Computed values

Task: estimate the r2SCAN meta-GGA result for a B dopant on a C site (B_C) (next to 1 Mo and 1 W) in La2WMoC3 (space group Cm, #8) (16.7% B substitution).
Answer: a-axis lattice constant 12.69 angstrom, unit-cell edge length b 3.457 angstrom, c 6.032 angstrom, average of the 2 shortest interatomic distances from the doping site 2.153 angstrom and relative change in mean atomic volume 2.021 %

Task: estimate the HSE06 hybrid DFT result for HfPt9Zn2 (space group P4/mmm, #123).
Answer: mean density of states in a window of roughly ±0.4 eV centred on EF 0.532 states/eV per atom

Task: estimate the TM result for Mg8C8GeN15 (space group R3m, #160) (short dopant–dopant distance).
Answer: net spin magnetisation per cell 2 μ_B and maximum site-projected spin moment 0.518 μ_B

Task: estimate the r2SCAN meta-GGA result for a (110) film of CaMgAuIn (thickness t ≈ 12 Å (ordered-cell indices)).
Answer: mean density of states in a window of roughly ±0.2 eV centred on EF 0.523 states/eV per atom

Task: estimate the DFT (PBEsol) result for RhCo4Pt3 (space group C2/m, #12).
Answer: average volume per atom 13 Å³/atom

Task: estimate the r2SCAN meta-GGA result for a neutral Al interstitial in FeAlF6 (space group P-31c) (48-atom cell, from the pure elements) (remark: doubtful).
Answer: ΔEf -4.1 eV

Task: estimate the DFT (PBEsol) result for Sr3In4Ga2 (space group C2/m, #12).
Answer: average volume per atom 28 Å³/atom

Q: What does DFT (PBEsol) give for the (100) surface of LaCoNiAs2 (space group I-4m2) (4.1 Å film)?
A: The mean nearest-neighbour (NN) spacing is 2.362 angstrom, the film thickness (nucleus to nucleus) is 3.707 angstrom and the shortest interatomic contact is 2.256 angstrom.

Task: estimate the HSEsol result for C substituting for N (site 3 of 5) in Ga5AlN5As (space group Cm) (1 in 15).
Answer: mean density of states in a window of roughly ±0.4 eV centred on EF 0.019 states/eV per atom

Q: What does mBEEF give for Pb substituting for Ti (site 2 of 2) in Ti4MnSe8 (space group R-3m) (1 in 16) (remark: doubtful)?
A: The spin polarisation in the vicinity of the Fermi level is 55.28 % and the net spin magnetisation per cell is 25.89 μ_B.

Task: estimate the PET-OMAD-S (machine-learned potential) result for a Br dopant on a S site (Br_S) (next to 2 Mo and 1 Ta) in Ta2NbMoS8 (space group Pmm2, #25) (1 in every 16 substituted) (remark: doubtful: it includes the strain energy of another functional's geometry).
Answer: energy of substitution 0.1 eV

Q: What does r2SCAN meta-GGA give for the (11-20) surface of UBi2O6 (space group P-3m1) (7.8 Å film)?
A: The EA is 3.9 eV.

Task: estimate the r2SCAN meta-GGA result for the (11-20) surface of SrAg2SeTe (space group P3m1) (9.0 Å film).
Answer: EA 3.2 eV

Q: What does HSE06 hybrid DFT give for a Pd dopant on a Pt site (Pd_Pt) (site 2 of 3) in Pt5Zn (space group P4/mmm, #123) (1 in every 20 substituted)?
A: The mean density of states in a window of roughly ±0.4 eV centred on EF is 0.763 states/eV per atom.

Task: estimate the DFT-LDA result for Ti5TaAl2C4 (space group P-3m1, #164).
Answer: mean density of states in a window of roughly ±0.4 eV centred on EF 0.354 states/eV per atom

Q: What does HSE12 give for a (010)-oriented Hf3Ti2C2N3 surface (space group Imm2, #44) (4.5-Å-thick slab) (remark: doubtful)?
A: The mean density of states in a window of roughly ±0.2 eV centred on EF is 0.174 states/eV per atom.

Q: What does DFT-LDA give for a Cd dopant on an Al site (Cd_Al) in CsAlSe2 (space group Ama2, #40) (1 in every 8 substituted)?
A: The net spin magnetisation per cell is 0.904 μ_B and the maximum site-projected spin moment is 0.143 μ_B.

Task: estimate the r2SCAN meta-GGA result for Pt4Au3 (space group R-3m, #166).
Answer: mean density of states in a window of roughly ±0.4 eV centred on EF 0.927 states/eV per atom

Task: estimate the HSE06 hybrid DFT result for a Na dopant on a Hg site (Na_Hg) in stannite Cu2HgSnTe4 (1 in every 4 substituted).
Answer: computed maximum bandgap in the neighbourhood of the Fermi energy 0.445 eV and computed energy of the lowest unoccupied state relative to the highest occupied state 0.000 eV

Task: estimate the optB86b-vdW result for a neutral missing Mg atom (V_Mg) in Mg2WRh3 (space group P4/mmm, #123) (24-atom host supercell, chemical potentials taken from the elemental phases) (remark: doubtful: it includes the strain energy of another functional's geometry).
Answer: ΔEf 2.7 eV

Task: estimate the HSE06 hybrid DFT result for the (100) surface of In2Ga2S5Se (space group C2) (18.6 Å film) (remark: doubtful: the cells may differ in a second way, such as a distortion that only some of them made, so their differences needn't come from the stated change).
Answer: EA 4.8 eV

Task: estimate the TM result for a neutral B interstitial (B_i) in TaPt12Al3 (space group P4/mmm, #123) (32-atom simulation cell).
Answer: mean density of states in a window of roughly ±0.4 eV centred on EF 0.333 states/eV per atom

Task: estimate the DFT (PBEsol) result for a (001)-oriented Ti3MoRh surface (space group Cmcm, #63) (4.4-Å-thick slab).
Answer: workfunction 4.4 eV

Task: estimate the r2SCAN meta-GGA result for a (11-20)-oriented CsMgTlCl6 surface (space group P312, #149) (9.9-Å-thick slab).
Answer: computed lowest direct band-gap energy E_dir 2.127 eV